| formula | space group | system | theory | remark | result |
|---|---|---|---|---|---|
| CaAl4O7 | C2/c | - | HSE | - | calculated widest band gap in the vicinity of the Fermi level 5.841 eV; calculated electronic gap between occupied and empty levels 5.841 eV |
| AsS$_{2}$ | P2$_{1}$, monoclinic | substitutional Ir on the As site (IrAs) (site 3 of 4), sublattice concentration 1/8 | r²SCAN | doubtful: it includes the strain energy of another functional's geometry | energy of substitution 0.7 eV |
| Sc$_{2}$Zr$_{2}$O$_{7}$ (scandium zirconium oxide) | C2/m, monoclinic | (110) surface plane, film thickness 15.8 Å | HSE | - | ionisation energy 7.8 eV |
| BaAsF | C2/m, monoclinic | (010) surface plane, film thickness 8.9 Å | r²SCAN+rVV10 | - | EA 2.1 eV |